1. TiGeO4 in P-421m, 2:2 superlattice: HSEsol median energy of the optical transitions 8.473 eV
2. AlB2-type CrB2 in P6/mmm: DFT (PBEsol) (remark: doubtful) lattice constant c 2.919 Å [measured: c = 3.066 Å (AlB2 type)]
3. Hf2GaC in R3m: DFT (PBEsol) density of states within about 0.4 eV of the Fermi level 0.352 states/eV per atom
4. Y2Pt2NiPdIn2 in P3m1, 1:1 superlattice: TPSS density of states within about 0.4 eV of the Fermi level 0.569 states/eV per atom